Computed values

formula; space group; functional; calculated energy gap [eV]
CsIrZnH6; P312; HSE06; 3.80